Computed values

PBEsol on r2SCAN+rVV10 geometries predicts that perovskite CaTiO3 with 2 interstitial H and 1 Ca vacancy in 8 formula units (lowest arrangement found, stress-free, space group P1, pseudocubic axes a ≤ b ≤ c) (remark: not checked against measurements) has a mean Z*_aa(O) of -2.98 e, a mean O BEC along b of -2.91 e, an average Born effective charge of O along the c axis of -2.79 e, a mean Z*_aa(H) of 0.40 e, a mean H BEC along b of 0.50 e and an average Born effective charge of H along the c axis of 0.40 e.
r2SCAN+rVV10 gives a-SiO2 with surface OH (rearranged structure) after OH → F exchange at 4.1 sites/nm² (simulation cell with a 1.45 nm² cross-section parallel to the surface) (remark: a rebuilt layer, which a real surface needn't reach; one patch of a glass that a learned potential made) a total number of ruptured back bonds in the cell of 1.
r²SCAN predicts that the F-O pair (F_i–O_i) in 4H-silicon carbide (space group P63mc, No. 186) (most favourable atomic arrangement for each defect charge) (remark: not checked against measurements) has a (+1/-1) defect level above the top of the valence band of 0.64 eV, a pressure coefficient of the (+1/-1) charge transition level with respect to the valence band edge of -1 meV/GPa and a d[E_C − ε(+1/-1)]/dP of 3 meV/GPa.
PBEsol Born charges gives the cell's unreacted N-H bonds (4, held in place) around the step N-H* + HfCl4 → N-HfCl3* + HCl on (10-10) surface of AlN with one NH2 group bonded to each outermost aluminum and one hydrogen atom to each outermost nitrogen (cell covering 0.9 square nanometres) (remark: not checked against measurements; the product may have lower forms; rough, from few k-points) a total IR int. of their str. modes (after step, out-of-plane E-field) of 80 km/mol.